DFT results

Compound  Space group  Functional  Lowest zone-centre optic mode frequency (negative when imaginary) [cm-1]
tetragonal Ag2 Cu1 In1 S4  #121  PET-OMat-S (machine-learned potential)  57.58